Computed values

compound  space group  case  functional  result
Sc2HfTl  P4/mmm  -  PET-OMat-S (machine-learned potential)  isotropic shear modulus μ (Hill approximation) 40.01 GPa; E_Hill 99.78 GPa; second-order elastic constant C11 124.3 GPa; second-order elastic constant C12 29.05 GPa; second-order elastic constant C13 47.89 GPa; second-order elastic constant C33 94.04 GPa
LuScCu2Si2  P-6m2  2 + 2 superlattice  SevenNet-0 (machine-learned potential)  isotropic shear modulus μ (Hill approximation) 37.17 GPa; E_Hill 98.94 GPa; Poisson's ratio (Voigt–Reuss–Hill average) 0.331; polycrystalline longitudinal sound velocity 4.699 km s⁻¹; shear sound speed (polycrystalline) 2.362 km s⁻¹; Debye temperature ΘD from the average sound velocity 308.2 K